DFT results

bare RuAl(110), C atom (bonded to 3 H and N; one of 4 alike) of intact adsorbed SiMe2(NMe2)2, coverage 1.00 per nm² by r2SCAN on r2SCAN+rVV10 geometries -> ground-state q_Bader(C) 0.25 e, CLS_max − CLS_min for C 1s over like atoms (initial state) 0.05 eV
the gas-phase reaction RhO2 → Rh + O2 by r2SCAN-D4//PBE0-D3(BJ) (remark: not checked against measurements; spin-orbit coupling is treated only roughly; a ground state's spin is unsure) -> enthalpy change for the reaction at 298 K 377.4 kJ mol⁻¹